Computed values

formula; system; method; remark; core-level In 3d binding-energy shift (relative to its element's mean in the defect-free film) [eV]
underdense amorphous InGaZnO4 of density 5.24 g/cm³; "In atom (with a share of the trapped electrons; neighbours O at 2.08, 2.30, 2.40 and 2.42 Å; nearest metal Zn at 2.78 Å; 4.0 Å from the defect) at interstitial H (charge -1; as a hydroxyl; nearest metals Ga at 2.4 Å, Zn at 2.5 Å, Ga at 2.6 Å, Zn at 2.6 Å and Zn at 3.0 Å)"; r2SCAN ΔSCF; "not checked against measurements; a learned potential made the glass; metals trap two of the electrons, and in HSE06 such forms are almost never as stable as charge +1; includes a lasting rearrangement of the glass; without the cell's charged background, about 0.2 eV higher per unit of positive charge"; -0.09